Task: estimate the PBEsol (partly with r2SCAN force constants) + T-matrix and Boltzmann transport result for V_Ga in zinc-blende GaAs (defect charge -3, carrier-phonon scattering not included) (remark: the same calculation in r2SCAN missed its lab check on dopants that give free carriers; the defect's scattering is probably a little low; the change in the bonds probably reaches beyond the atoms calculated; from a small supercell, whose images affect the defect strongly; a lower structure may have been missed; this charge state may not be the stable one).
Answer: lattice thermal conductivity at 300 K (1e17 defects/cm³) 35.8 W/(m K), lattice thermal conductivity at 300 K (1e18 defects/cm³) 35.0 W/(m K), lattice thermal conductivity at 300 K (1e19 defects/cm³) 29.5 W/(m K), lattice thermal conductivity at 300 K (1e20 defects/cm³) 15.6 W/(m K) and lattice thermal conductivity at 300 K (1e21 defects/cm³) 5.59 W/(m K)

Task: estimate the DFT (r2SCAN) result for the vacancy–Mg complex (V_Zn–Mg_Zn) in wurtzite ZnO (P63mc, No. 186) (q = -2) (remark: such values missed their lab check, which had only other elements).
Answer: initial-state Zn 2p binding-energy shift from the perfect crystal (mean over 4 atoms 2.8 Å from the defect's centre) -0.98 eV, initial-state Zn 2p binding-energy shift from the perfect crystal (one atom 3.9 Å from the defect's centre, the lower in value of 2 sorts there) -0.93 eV, initial-state Zn 2p binding-energy shift from the perfect crystal (one atom 3.9 Å from the defect's centre, the higher in value of 2 sorts there) -0.78 eV, initial-state Zn 2p binding-energy shift from the perfect crystal (one atom 4.5 Å from the defect's centre) -0.92 eV and initial-state Zn 2p binding-energy shift from the perfect crystal (one atom 4.6 Å from the defect's centre) -0.92 eV

Q: What does r2SCAN+rVV10 give for a Ga dangling bond back-bonded to three N atoms near the interface of SiO2 on the polar faces of Al0.25Ga0.75N (0.6 Å into the Al0.25Ga0.75N from interface 1, the metal face, (0001), of Al0.25Ga0.75N against SiO2, total charge 0, reaction: among the atoms of Ga• + HF, a step that breaks O-H and forms O-H) (remark: one path at one site in one model; a more direct path may be much lower; more than one step, with one saddle converged; not checked against measurements)?
A: The reverse barrier is 0.55 eV.

Q: What does scalar-relativistic r2SCAN give for an isolated system of one neutral chromium atom and one neutral barium atom (lowest electronic state found, classical scattering, repulsive part of the potential, vs. center-of-mass energy) (remark: not checked against measurements)?
A: The momentum-transfer cross section (at 100 eV) is 4.44 Å², the momentum-transfer cross section (at 300 eV) is 2.78 Å², the momentum-transfer cross section (at 1000 eV) is 1.49 Å² and the momentum-transfer cross section (at 3000 eV) is 0.783 Å².

Q: What does DFT (r2SCAN) give for Pca21-phase Hf0.5Zr0.5O2 with germanium on 6.25% of its cation sites and charge-uncompensated vacancies on 3.12% of its O sites (σ = 0, one Hf15Zr15Ge2O62 SQS supercell, coherent polarization reversal with polar/spacer layer exchange) (remark: the same calculation in r2SCAN+rVV10 missed its lab check; real films switch at far lower fields)?
A: The intrinsic coercive field from the path's steepest slope (forward) is 11.1 MV/cm and the intrinsic coercive field from the path's steepest slope (backward) is 6.9 MV/cm.

Q: What does DFT (r2SCAN) give for the F dopant at the O site of amorphous In-Zn-O with cation ratio In:Zn = 1:3 (O site, originally CN = 4 with r(O–Zn) = 1.96, 1.96, 2.00, 2.05 Å) (remark: a learned potential made the glass; not checked against measurements; one site in one model)?
A: The reaction energy of filling the O vacancy (negative if favourable) (from ½F2, charge 0 when empty and +1 when filled, Fermi level at the conduction band minimum) is -5.26 eV and the reaction energy of filling the O vacancy (negative if favourable) (from ½F2, charge +2 when empty and +1 when filled, Fermi level at the conduction band minimum) is -4.80 eV.

Task: estimate the r2SCAN-D4//ωB97X-D3(BJ) result for the gas-phase dissociative ionization e⁻ + SiMe(OMe)3 → SiMe(OMe)2⁺ + OCH3 + 2 e⁻ (remark: not checked against measurements).
Answer: thermochemical threshold energy at 0 K 10.95 eV

Q: What does rev-vdW-DF2 give for the reaction H2O* → OH* + H* on Ru(10-15) precovered with 1.8 acac per nm² (1.69 nm² cell, acac: acetylacetonate) (remark: this method missed its lab check on clean surfaces' barriers; the barrier may be far too high, as the path may not begin at the reactant's lowest pose)?
A: The activation barrier from the adsorbed reactant is 1.09 eV and the reverse activation barrier from the separately adsorbed products is 1.58 eV.